HSE06 on r²SCAN geometries gives a Ga atom (bonded to 4 O; 3.52 Å from the defect) at an O vacancy holding one H (charge -1; as H on metal; the missing O was bonded to 1 In, 1 Ga and 1 Zn; nearest metals Ga at 1.8 Å, Zn at 1.9 Å, In at 2.6 Å, Ga at 2.8 Å and Ga at 3.4 Å) in low-density a-InGaZnO$_{4}$ (ρ = 5.53 g/cm³) (remark: such values missed their lab check; a learned potential made the glass; metals trap two of the electrons, and in HSE06 such forms are almost never as stable as charge +1) a ⁷¹Ga quadrupole coupling C_Q (eQV_zz/h) of -14.6 MHz.